DFT results

Calculations on B substituting for Si at the Σ9 (221)[1-10] symmetric tilt grain boundary in fluorite CoSi2 (substituting on the most open Si site, one solute atom per 1.27 nm²) with r²SCAN (remark: not checked against measurements) yield an E$_{seg}$ relative to a substitutional site in bulk CoSi$_{2}$ (negative if bound) of -0.09 eV.